{"formula": "ErPd2Si2", "sg": "I4/mmm", "xc": "r2SCAN meta-GGA", "shear modulus [GPa]": 57, "elastic modulus [GPa]": 152}
{"formula": "Hf8C2N3", "sg": "#12", "case": "(110)-oriented surface", "xc": "r2SCAN meta-GGA", "vacuum work function [eV]": 3.12}
{"formula": "SrS2", "sg": "I4/mcm", "xc": "r2SCAN+rVV10", "effective electron mass mn* in the direction of lowest mass [m₀]": 0.43, "effective electron mass mn* in the direction of largest mass [m₀]": 1.73, "CB to CB+1 separation ΔE at the CBM k-point [eV]": 0.73, "minimum energy separation to the next conduction band for states near the CBM [eV]": 0.55, "splitting between the spin-up and spin-down conduction band minima [eV]": 0.00, "smallest principal effective mass of holes [m₀]": 0.39}
{"formula": "Sr6Ge2O", "sg": "#14", "xc": "r2SCAN+rVV10", "shear modulus [GPa]": 21, "elastic modulus [GPa]": 50}
{"formula": "ferrous oxide", "sg": "#15", "xc": "HSE06 hybrid DFT", "theoretical Eg [eV]": 2.29}
{"formula": "BaCO2", "sg": "#44", "xc": "r2SCAN meta-GGA", "magnetization M [μB per atom]": 0.00}
{"formula": "TiNb2C2", "sg": "C2/c", "case": "(11-1) surface", "xc": "r2SCAN meta-GGA", "E_surf [J/m²]": 2.32}
{"formula": "BaPd3Cu2", "sg": "#191", "case": "(21-31)-oriented surface", "xc": "r2SCAN+rVV10", "vacuum work function [eV]": 3.82}
{"formula": "MnP-type palladium monogermanide", "sg": "#62", "case": "(001)-oriented surface", "xc": "GGA-PBEsol", "E_surf [J/m²]": 1.29}
{"formula": "Ti6ON2", "sg": "#58", "case": "(111)-oriented surface", "xc": "r2SCAN meta-GGA", "E_surf [J/m²]": 2.49}
{"formula": "Fe4GaAl3", "sg": "#139", "xc": "r2SCAN meta-GGA", "magnetization M [μB per atom]": 0.00}
{"formula": "KHgBr3", "sg": "#15", "case": "(010)-oriented surface", "xc": "r2SCAN+rVV10", "ΔE_ads(CO) with the XC functional of this run [eV]": -0.261}
{"formula": "Pr2Ni2Sn", "sg": "#71", "case": "(112)-oriented surface", "xc": "RPBE", "ΔE_N (RPBE) [eV]": -0.36}
{"formula": "MgAl2GeN4", "sg": "#31", "case": "(110)-oriented surface", "xc": "G0W0@r2SCAN, with the vacuum from r2SCAN", "G0W0 ionization potential [eV]": 6.81, "G0W0 electron affinity [eV]": 1.33}
{"formula": "ZrNbC2", "sg": "#166", "case": "point defect C_{i}", "xc": "r2SCAN meta-GGA", "single-atom carbon binding energy in the host [eV]": -3.61, "volume change on inserting one C atom [Å³]": 8.2, "difference in total cell magnetic moment (with minus without one interstitial C atom) [μB]": 0.00}
{"formula": "GdPd", "sg": "#221", "xc": "r2SCAN meta-GGA", "lowest energy change on exchanging the positions of two dissimilar atoms [eV]": 2.33}
{"formula": "ilmenite-type ZnGeO3", "sg": "R-3", "xc": "r2SCAN meta-GGA", "lowest energy change on exchanging the positions of two dissimilar atoms [eV]": 1.66}
{"formula": "CsYZnS3", "sg": "#63", "xc": "HSE06 hybrid DFT", "theoretical Eg [eV]": 3.64}
{"formula": "Ba5Bi2O2", "sg": "#123", "xc": "QSGW", "theoretical Eg [eV]": 1.32}
{"formula": "MgZn2-type ZrOs2", "case": "(11-22)-oriented surface", "xc": "r2SCAN meta-GGA", "vacuum work function [eV]": 4.39}
{"formula": "Zn8GeSi7Sb16", "sg": "#82", "case": "(100)-oriented surface", "xc": "r2SCAN meta-GGA", "E_surf [J/m²]": 0.62}
{"formula": "HfTaB2", "sg": "#59", "xc": "r2SCAN meta-GGA", "volume per atom [Å³ per atom]": 12.0}
{"formula": "Bi2MgTe4", "sg": "R-3m", "xc": "r2SCAN+rVV10", "shear modulus [GPa]": 19, "elastic modulus [GPa]": 47}
{"formula": "Ni32C", "sg": "#221", "case": "ISPIN = 1", "xc": "r2SCAN meta-GGA", "density [g/cc]": 9.23, "atomisation energy per atom [eV atom⁻¹]": 4.62, "D(EF) [per eV per atom]": 2.849}